Computed values

[r2SCAN] BaIrO₃ (C2/c): d ln M/d ln V = 0.49, bulk modulus (K) = 139 GPa
[r2SCAN] MnFeGa (P63/mmc): d ln M/d ln V = 0.36, bulk modulus (K) = 145 GPa
[r2SCAN+rVV10] Nd₅CuBi₃ (P6₃/mcm) (remark: 4f moments left out): d ln M/d ln V = 4.14, bulk modulus (K) = 62.5 GPa
[r2SCAN] Ti2Pt2InAl (P-6m2): d ln M/d ln V = 3.20, bulk modulus (K) = 155 GPa
[r2SCAN] MoMn2GeN (P4/mbm): d ln M/d ln V = 1.30, bulk modulus (K) = 143 GPa
[r2SCAN] CrNi₂B₄ (Immm): d ln M/d ln V = 2.08, bulk modulus (K) = 254 GPa
[r2SCAN] FeCo₂InN (P4/mmm): d ln M/d ln V = 0.74, bulk modulus (K) = 199 GPa
[r2SCAN] Sc₈HfZr₂ (C2/m): d ln M/d ln V = 5.27, bulk modulus (K) = 59.5 GPa
[r2SCAN] BaScGe (P4/nmm): d ln M/d ln V = 1.05, bulk modulus (K) = 37.9 GPa
[r2SCAN] Ni14GaSn (P4/mmm): d ln M/d ln V = 0.82, bulk modulus (K) = 202 GPa
[r2SCAN] YMnRh2 (Fm-3m): d ln M/d ln V = 0.31, bulk modulus (K) = 134 GPa
[r2SCAN] Ni₂H (P3̄m1): d ln M/d ln V = 2.33, bulk modulus (K) = 211 GPa